First-principles data

LaBS3 [#33], hole carriers | HSE06+SOC | peak τ-scaled power factor σS²/τ at 300 K: 15 ×10¹⁰ W/(m K² s) | peak τ-scaled power factor σS²/τ at 600 K: 22 ×10¹⁰ W/(m K² s) | peak τ-scaled power factor σS²/τ at 900 K: 25 ×10¹⁰ W/(m K² s)
IrNiBa2O6 [#225] | r2SCAN+U | average frequency weighted by the Ba partial VDOS: 113 cm^-1 | average frequency weighted by the Ni partial VDOS: 194 cm^-1 | average frequency weighted by the Ir partial VDOS: 205 cm^-1 | average frequency weighted by the O partial VDOS: 394 cm^-1
KNaAl2O9As2 [#62] | DFT (r2SCAN) | average frequency weighted by the K partial VDOS: 117 cm^-1 | average frequency weighted by the Na partial VDOS: 144 cm^-1 | average frequency weighted by the Al partial VDOS: 420 cm^-1 | average frequency weighted by the As partial VDOS: 337 cm^-1 | average frequency weighted by the O partial VDOS: 487 cm^-1
Bi4Au3Y3 [#220], at 300 K | r2SCAN+rVV10 | frequency ω at which the normalized cumulative κ_L reaches 50%: 23 cm^-1 | frequency ω at which the normalized cumulative κ_L reaches 90%: 52 cm^-1
NbS2Cl2 [C2/m] | r2SCAN+rVV10 | energy above the convex hull: 0.0 meV/atom | cohesion energy: 4.39 eV/atom | ρ: 3.50 g/cm3; vs measured: density 3.45 g/cm³ (monoclinic, X-ray density)
SnCrGaO6 [#102], at 300 K | r2SCAN+U | phonon thermal conductivity along the a axis: 6.0 W/mK | lattice thermal conductivity along [010]: 6.0 W/mK | lattice part of the thermal conductivity along c: 6.5 W/mK
Ca4Sb2Te [I-42d], at 600 K | r2SCAN+rVV10 | κ_L: 0.97 W/mK | k_L (no isotope scattering): 0.97 W/mK | lattice thermal conductivity including grain-boundary scattering (100 nm grains): 0.84 W/mK | phononic thermal diffusivity: 0.70 mm²/s | constant-volume volumetric heat capacity ρc_v: 1.37 MJ/(m³ K) | anharmonic phonon linewidth as a percentage of phonon frequency (weighted by heat capacity): 4.3
Cd2SeS [#115], hole carriers | HSE06+SOC | 300 K Seebeck coefficient when doped to 1e+18 carriers per cubic centimeter: 497 μV/K | 300 K Seebeck coefficient when doped to 1e+19 carriers per cubic centimeter: 307 μV/K | 300 K Seebeck coefficient when doped to 1e+20 carriers per cubic centimeter: 148 μV/K | 300 K Seebeck coefficient when doped to 1e+21 carriers per cubic centimeter: 56 μV/K
In4AsP3 [#215], hole carriers | HSE06+SOC | peak τ-scaled power factor σS²/τ at 300 K: 10 ×10¹⁰ W/(m K² s) | peak τ-scaled power factor σS²/τ at 600 K: 35 ×10¹⁰ W/(m K² s) | peak τ-scaled power factor σS²/τ at 900 K: 69 ×10¹⁰ W/(m K² s)
Ga4GeSb2Se [I-42m] | HSE06+SOC | S (undoped, τ ∝ 1/DOS, 300 K): -865 μV/K | S (undoped, τ ∝ 1/DOS, 600 K): -453 μV/K | S (undoped, τ ∝ 1/DOS, 900 K): -322 μV/K
Sb2OSe2 [#12] | r2SCAN and r2SCAN+rVV10 | static k value: 61.2
Sn2Zn2Ba [#129] | DFT (r2SCAN) | relative increase in electrical resistivity with temperature at 300 K: 0.34 % per K | 77 K resistivity: 4.4 uOhm cm | electrical resistivity ρ at 300 K of a 8 nm wire oriented along the most favourable of the three axes: 39 uOhm cm | current-weighted average electron MFP ⟨ℓ⟩ at 300 K: 11 nm | Drude momentum relaxation time at 300 K: 11 fs | electronic heat conductivity λ_e at 300 K by the Wiedemann–Franz–Lorenz law: 35 W/mK
Ca2GaTaO6 [P21/c], electrons | HSE06+SOC | peak τ-scaled power factor σS²/τ at 300 K: 10 ×10¹⁰ W/(m K² s) | peak τ-scaled power factor σS²/τ at 600 K: 20 ×10¹⁰ W/(m K² s) | peak τ-scaled power factor σS²/τ at 900 K: 22 ×10¹⁰ W/(m K² s)
Sc6MoO12 [R-3] | DFT (r2SCAN) | average linear thermal expansion coefficient at 300 K: 7.8 ppm/K | average linear thermal expansion coefficient between 300 and 1000 K: 9.3 ppm/K | fully quasi-harmonic thermal expansion coefficient at 300 K: 8.0 ppm/K | average Gruneisen parameter at 300 K: 1.47 | thermal pressure slope α_V·K_T at 300 K: 4.1 MPa/K | zero-point lattice expansion ΔV/V: 0.76 % of volume
olivine MgLiAsO4 | DFT (r2SCAN) | root-mean-square displacement of Li along one axis at 298 K: 0.141 Å | root-mean-square displacement of Mg along one axis at 298 K: 0.077 Å | root-mean-square displacement of As along one axis at 298 K: 0.065 Å | root-mean-square displacement of O along one axis at 298 K: 0.086 Å
In2Sr3P4 [#58], hole carriers | HSE06+SOC | 300 K Seebeck coefficient when doped to 1e+18 carriers per cubic centimeter: 460 μV/K | 300 K Seebeck coefficient when doped to 1e+19 carriers per cubic centimeter: 271 μV/K | 300 K Seebeck coefficient when doped to 1e+20 carriers per cubic centimeter: 116 μV/K | 300 K Seebeck coefficient when doped to 1e+21 carriers per cubic centimeter: 42 μV/K